crystal, symmetry, system, measured, functional, remark, result
orthorhombic LiTaO3, Pnma, -, LiTaO3 (R3c): smallest direct gap = 4.9 eV (298 K), r2SCAN, -, calculated smallest direct gap 3.198 eV
InTe, -, 2D sheet, -, HSE06@PBE, -, electron affinity 3.86 eV
monoclinic In2Ga3Al3N8, Pm, biaxially strained by -0.5% in the (001) plane, -, PBEsol, -, longest distance from N to its first shell of neighbours 2.176 Å; strain normal to the (001) plane 0.271 %
V6SiAs, Pm-3, "-1.5% uniaxial strain along [001], other dimensions held", -, PBEsol, -, calculated band gap 0.00 eV
monoclinic ordered Ge0.75Si0.25, C2/m, -, -, GW (G0W0 from PBE), "doubtful: the step to a band edge, which was taken from another method's bands, may not hold here", calculated smallest direct gap 1.115 eV
cubic NiV2, Fm-3m, -, -, PET-OMat-S (machine-learned potential), -, volume 14.5 Å³ per atom
ZrPtSe2Te2, -, 2D sheet, -, HSE06@PBE, -, calculated band gap 0.65 eV
trigonal WMoSe2Te2, P3m1, -, -, HSE06, -, calculated band gap 0.98 eV